We ran LAK on r²SCAN geometries on R3m-phase InGaZnO4 doped on the Ga site at Se/(Se + Ga) = 11.1 at.% (1.4×10²¹ Se atoms/cm³) (non-SOC calculation, crystal with distinct Ga and Zn layers, ordered array of charge-neutral dopants, local symmetry Cs, undoped lattice constants from r2SCAN) (remark: not checked against measurements; another form is close in energy, and other methods may prefer it; one dopant per cell can't show mixed charge states) and found that its number of delocalized host-band carriers per dopant atom is 0.00.
When P63mc AlN containing 3.0×10²¹ cm⁻³ of S_N substitutional defects (6.25% of N sites) (neutral dopants arranged periodically, fixed undoped r2SCAN cell, without spin-orbit interaction) is calculated with LAK on r²SCAN geometries (remark: not checked against measurements; one dopant per cell can't show mixed charge states), the number of delocalized host-band carriers per dopant atom is 0.00.
We ran TASK on r²SCAN geometries on 3C-SiC:V (F-43m, [V] = 1.5×10²¹ cm⁻³, 3.12% of Si sites) (periodically repeated neutral impurity with -42m point symmetry, at the pure host's r2SCAN lattice constants, SOC not included) (remark: not checked against measurements; another form is close in energy, and other methods may prefer it; one dopant per cell can't show mixed charge states) and found that its number of delocalized host-band carriers per dopant atom is 0.00.
We ran HSE06 on r²SCAN geometries on magnesium-doped 4H-SiC (P6_3mc) containing 1.3×10²¹ cm⁻³ of substitutional Mg_Si (2.78% of that sublattice) (r2SCAN cell dimensions of the dopant-free crystal, periodic neutral dopants, k site 4-fold coordinated by C, local point group 3m, spin-orbit effects excluded) (remark: not checked against measurements; another form is close in energy, and other methods may prefer it; one dopant per cell can't show mixed charge states) and found that its number of delocalized host-band carriers per dopant atom is 0.00.
We ran LAK on r²SCAN geometries on MgZnO2 in space group Pmc2₁ doped to 2.6×10²¹ cm⁻³ with Sb on the Zn sublattice (12.5% of sites) (long-range-ordered alloy, q = 0 dopant with periodic images, r2SCAN lattice of the undoped host, site point group m, no SOC) (remark: not checked against measurements; the host is distorted throughout the cell; another form is close in energy, and other methods may prefer it; one dopant per cell can't show mixed charge states) and found that its number of delocalized host-band carriers per dopant atom is 0.00.
We ran TASK on r²SCAN geometries on monoclinic β-Ga2O3 (C2/m) with 4.17% of the Ga atoms replaced by Bi (1.6×10²¹ cm⁻³) (ordered array of neutral impurities, 6 nearest-neighbor O, pure host's r2SCAN lattice, local symmetry Cs, spin-orbit coupling neglected) (remark: not checked against measurements; one dopant per cell can't show mixed charge states) and found that its number of delocalized host-band carriers per dopant atom is 0.00.
When S-doped SnO2 (P42/mnm, 1.04% of O sites substituted, 5.7×10²⁰ cm⁻³) (supercell with periodic neutral dopants, lattice constants from r2SCAN for the undoped host, m site, no spin-orbit) is calculated with r2SCAN meta-GGA (remark: not checked against measurements; another form is close in energy, and other methods may prefer it), the number of delocalized host-band carriers per dopant atom is 0.00.
We ran r²SCAN on r²SCAN+rVV10 geometries on 2H-MoTe2 (P63/mmc) with N on 6.25% of the Te sites (1.6×10²¹ cm⁻³) (bulk layered crystal, periodic array of neutral dopants, at the undoped r2SCAN+rVV10 lattice, no spin-orbit coupling) (remark: not checked against measurements; one dopant per cell can't show mixed charge states) and found that its number of delocalized host-band carriers per dopant atom is 0.00.
We ran LAK on r²SCAN geometries on GaAlAs2 (P-4m2) with C on 12.5% of the Al sites (1.4×10²¹ cm⁻³) (ordered alloy, periodic array of neutral dopants, at the undoped r2SCAN lattice, no spin-orbit coupling) (remark: not checked against measurements; one dopant per cell can't show mixed charge states) and found that its number of delocalized host-band carriers per dopant atom is 0.00.
When 2H-MoTe2 (P63/mmc) substitutionally doped with zirconium to 5.4×10²⁰ cm⁻³ (4.17% of the molybdenum sites) (bulk van der Waals crystal, ordered neutral dopants, lattice fixed at undoped-host r2SCAN+rVV10 values, mm2 (C2v) site, without spin-orbit coupling) is calculated with TASK on r²SCAN+rVV10 geometries (remark: not checked against measurements; another form is close in energy, and other methods may prefer it; one dopant per cell can't show mixed charge states), the number of delocalized host-band carriers per dopant atom is 0.00.